Calculations on Pd₃NiCo₂Fe₆ (C2/m) with PET-OMat-S (machine-learned potential) yield an arithmetic mean of the Voigt and Reuss shear moduli of 68.62 GPa, a Young's modulus (Voigt–Reuss–Hill average) of 180.0 GPa, a maximum phonon frequency at Γ (simulation cell) of 284.5 cm^-1, an enthalpy of mixing ΔH_mix from the Cmmm end members Fe₂NiPd and Fe₂CoPd of 0.907 meV/atom, a Voigt-Reuss-Hill Poisson ratio ν_VRH of 0.311 and a longitudinal sound speed in the polycrystalline material of 5.248 km/s. With PET-OMAD-S (machine-learned potential), we obtain for HfAu₂Cs₂Se₃S (P1) an arithmetic mean of the Voigt and Reuss shear moduli of 15.80 GPa, a Young's modulus (Voigt–Reuss–Hill average) of 39.83 GPa, a Voigt-Reuss-Hill Poisson ratio ν_VRH of 0.260, a longitudinal sound speed in the polycrystalline material of 2.631 km/s, a shear sound speed (polycrystalline) of 1.498 km/s and a Debye characteristic temperature from elastic data of 161.3 K. With PET-MAD-S 1.6 (machine-learned potential), we obtain for ZnPtCaSr (F4̄3m) an arithmetic mean of the Voigt and Reuss shear moduli of 21.45 GPa, a Young's modulus (Voigt–Reuss–Hill average) of 56.16 GPa, an elastic constant C11 of 75.59 GPa, an elastic constant C12 of 35.73 GPa, an elastic constant C44 of 22.53 GPa and a Voigt-Reuss-Hill Poisson ratio ν_VRH of 0.309. With PET-MAD-S 1.6 (machine-learned potential), we obtain for Y3Zr3SbAs5 (Cm) an arithmetic mean of the Voigt and Reuss shear moduli of 57.98 GPa, a Young's modulus (Voigt–Reuss–Hill average) of 143.4 GPa, a maximum phonon frequency at Γ (simulation cell) of 236.9 cm^-1, an enthalpy of mixing ΔH_mix from the R3̄m end members YZrSb₂ and YZrAs₂ of 7.105 meV/atom, a Voigt-Reuss-Hill Poisson ratio ν_VRH of 0.237 and a longitudinal sound speed in the polycrystalline material of 5.189 km/s. Calculations on In2PSb (R3m) with DFT (PBEsol) yield an arithmetic mean of the Voigt and Reuss shear moduli of 23.72 GPa, a Young's modulus (Voigt–Reuss–Hill average) of 61.68 GPa, an elastic constant C11 of 86.30 GPa, an elastic constant C12 of 35.81 GPa, an elastic constant C13 of 30.36 GPa and an elastic constant C33 of 97.90 GPa. With MACE-MPA-0 (machine-learned potential), we obtain for Ru₂HfB₂ (I4/mmm) an arithmetic mean of the Voigt and Reuss shear moduli of 66.89 GPa, a Young's modulus (Voigt–Reuss–Hill average) of 182.8 GPa, an elastic constant C11 of 266.4 GPa, an elastic constant C12 of 173.0 GPa, an elastic constant C13 of 228.7 GPa and an elastic constant C33 of 340.9 GPa. Calculations on Ni3InSn2 (P6/mmm) with DFT (PBEsol) yield an arithmetic mean of the Voigt and Reuss shear moduli of 58.73 GPa, a Young's modulus (Voigt–Reuss–Hill average) of 152.7 GPa, an elastic constant C11 of 201.5 GPa, an elastic constant C12 of 100.2 GPa, an elastic constant C13 of 74.51 GPa and an elastic constant C33 of 246.9 GPa. With PET-OMAD-S (machine-learned potential), we obtain for AlB4N3P2 (R3m) an arithmetic mean of the Voigt and Reuss shear moduli of 138.8 GPa, a Young's modulus (Voigt–Reuss–Hill average) of 342.4 GPa, an elastic constant C11 of 371.5 GPa, an elastic constant C12 of 144.5 GPa, an elastic constant C13 of 88.00 GPa and an elastic constant C33 of 551.4 GPa. Calculations on Hg₄SSe₃ (Cm) with MACE-MPA-0 (machine-learned potential) yield an arithmetic mean of the Voigt and Reuss shear moduli of 13.02 GPa, a Young's modulus (Voigt–Reuss–Hill average) of 35.34 GPa, a Voigt-Reuss-Hill Poisson ratio ν_VRH of 0.357, a longitudinal sound speed in the polycrystalline material of 2.814 km/s, a shear sound speed (polycrystalline) of 1.327 km/s and a Debye characteristic temperature from elastic data of 143.0 K. With PET-OMat-S (machine-learned potential), we obtain for Al5PAsSb3 (R3m) an arithmetic mean of the Voigt and Reuss shear moduli of 31.55 GPa, a Young's modulus (Voigt–Reuss–Hill average) of 79.63 GPa, an elastic constant C11 of 101.6 GPa, an elastic constant C12 of 34.78 GPa, an elastic constant C13 of 28.37 GPa and an elastic constant C33 of 115.9 GPa. With MACE-MPA-0 (machine-learned potential), we obtain for AlLuSi₂O₇ (C2) an arithmetic mean of the Voigt and Reuss shear moduli of 74.51 GPa, a Young's modulus (Voigt–Reuss–Hill average) of 193.8 GPa, a maximum phonon frequency at Γ (simulation cell) of 991.1 cm^-1, an enthalpy of mixing ΔH_mix from the C2/m end members Lu₂Si₂O₇ and Al₂Si₂O₇ of 3.195 meV/atom, a Voigt-Reuss-Hill Poisson ratio ν_VRH of 0.300 and a longitudinal sound speed in the polycrystalline material of 7.185 km/s. Calculations on AlGaZnSeS₂Te (P1) with PET-OMat-S+D3(BJ) (machine-learned potential) yield an arithmetic mean of the Voigt and Reuss shear moduli of 26.80 GPa, a Young's modulus (Voigt–Reuss–Hill average) of 66.93 GPa, a Voigt-Reuss-Hill Poisson ratio ν_VRH of 0.249, a longitudinal sound speed in the polycrystalline material of 4.297 km/s, a shear sound speed (polycrystalline) of 2.485 km/s and a Debye characteristic temperature from elastic data of 286.1 K. Calculations on Ca₃NSb (P6₃/mmc) with PET-MAD-S 1.6 (machine-learned potential) yield an arithmetic mean of the Voigt and Reuss shear moduli of 27.01 GPa, a Young's modulus (Voigt–Reuss–Hill average) of 66.92 GPa, an elastic constant C11 of 97.44 GPa, an elastic constant C12 of 21.66 GPa, an elastic constant C13 of 7.69 GPa and an elastic constant C33 of 115.3 GPa. Calculations on RbPtO6I (P312) with DFT (PBEsol) yield an arithmetic mean of the Voigt and Reuss shear moduli of 25.26 GPa, a Young's modulus (Voigt–Reuss–Hill average) of 65.91 GPa, an elastic constant C11 of 160.8 GPa, an elastic constant C12 of 82.43 GPa and an elastic constant C13 of 20.00 GPa. With SevenNet-0 (machine-learned potential), we obtain for Ga₄PNSb₂ (Pmm2) (remark: doubtful: it relaxed to a cell whose proportions differ from the given one's by over 8%) an arithmetic mean of the Voigt and Reuss shear moduli of 10.59 GPa, a Young's modulus (Voigt–Reuss–Hill average) of 29.45 GPa, a Voigt-Reuss-Hill Poisson ratio ν_VRH of 0.390, an estimated Vickers hardness (empirical correlation) of 1.600 GPa, a longitudinal sound speed in the polycrystalline material of 3.347 km/s and a shear sound speed (polycrystalline) of 1.423 km/s. With PET-OMAD-S (machine-learned potential), we obtain for Cd2HgSe2S (Cm) an arithmetic mean of the Voigt and Reuss shear moduli of 14.25 GPa, a Young's modulus (Voigt–Reuss–Hill average) of 39.23 GPa, a maximum phonon frequency at Γ (simulation cell) of 264.9 cm^-1, a Voigt-Reuss-Hill Poisson ratio ν_VRH of 0.377, a longitudinal sound speed in the polycrystalline material of 3.391 km/s and a shear sound speed (polycrystalline) of 1.508 km/s. With PET-OMAD-S (machine-learned potential), we obtain for RbAgS (P63/mmc) an arithmetic mean of the Voigt and Reuss shear moduli of 20.01 GPa, a Young's modulus (Voigt–Reuss–Hill average) of 50.65 GPa, an elastic constant C11 of 85.48 GPa, an elastic constant C12 of 39.73 GPa, an elastic constant C13 of 14.64 GPa and an elastic constant C33 of 43.86 GPa. Calculations on Ca₃BaSi₈ (R32) with hybrid DFT (HSE06) yield an arithmetic mean of the Voigt and Reuss shear moduli of 29.94 GPa, a Young's modulus (Voigt–Reuss–Hill average) of 77.88 GPa, a maximum phonon frequency at Γ (simulation cell) of 448.0 cm^-1, an enthalpy of mixing ΔH_mix from the P4332 end members BaSi₂ and CaSi₂ of 7.290 meV/atom, a Voigt-Reuss-Hill Poisson ratio ν_VRH of 0.301 and a longitudinal sound speed in the polycrystalline material of 5.943 km/s. Calculations on Ir₇Ru (Fm3̄m) with GFN1-xTB (tight binding) yield an arithmetic mean of the Voigt and Reuss shear moduli of 120.0 GPa, a Young's modulus (Voigt–Reuss–Hill average) of 302.5 GPa, an elastic constant C11 of 355.4 GPa, an elastic constant C12 of 138.3 GPa, an elastic constant C44 of 128.3 GPa and a Voigt-Reuss-Hill Poisson ratio ν_VRH of 0.261. Calculations on Zn₃Au₂CuPd₆ (Cmmm) with MACE-MPA-0 (machine-learned potential) yield an arithmetic mean of the Voigt and Reuss shear moduli of 45.12 GPa, a Young's modulus (Voigt–Reuss–Hill average) of 122.2 GPa, a maximum phonon frequency at Γ (simulation cell) of 189.4 cm^-1, an enthalpy of mixing ΔH_mix from the P4/mmm end members Pd₂AuZn and Pd₂CuZn of 10.51 meV/atom, a Voigt-Reuss-Hill Poisson ratio ν_VRH of 0.355 and a longitudinal sound speed in the polycrystalline material of 4.121 km/s. Calculations on Co₄ScMg (F4̄3m) with PET-OMat-S (machine-learned potential) yield an arithmetic mean of the Voigt and Reuss shear moduli of 42.96 GPa, a Young's modulus (Voigt–Reuss–Hill average) of 115.2 GPa, an elastic constant C11 of 161.4 GPa, an elastic constant C12 of 99.79 GPa, an elastic constant C44 of 53.66 GPa and a maximum phonon frequency at Γ (simulation cell) of 318.2 cm^-1. With MACE-MPA-0 (machine-learned potential), we obtain for InVTa (Imma) an arithmetic mean of the Voigt and Reuss shear moduli of 76.03 GPa, a Young's modulus (Voigt–Reuss–Hill average) of 194.9 GPa, a Voigt-Reuss-Hill Poisson ratio ν_VRH of 0.282, a longitudinal sound speed in the polycrystalline material of 4.795 km/s, a shear sound speed (polycrystalline) of 2.643 km/s and a Debye characteristic temperature from elastic data of 336.9 K. With MACE-MPA-0 (machine-learned potential), we obtain for PbB₂HfS₆ (R3̄) an arithmetic mean of the Voigt and Reuss shear moduli of 22.50 GPa, a Young's modulus (Voigt–Reuss–Hill average) of 59.52 GPa, an elastic constant C11 of 104.6 GPa, an elastic constant C12 of 46.50 GPa, an elastic constant C13 of 37.79 GPa and an elastic constant C33 of 66.08 GPa. Calculations on SrCaAuBi (F-43m) with DFT (PBEsol) yield an arithmetic mean of the Voigt and Reuss shear moduli of 21.79 GPa, a Young's modulus (Voigt–Reuss–Hill average) of 56.13 GPa, an elastic constant C11 of 87.44 GPa, an elastic constant C12 of 22.45 GPa and an elastic constant C44 of 16.59 GPa.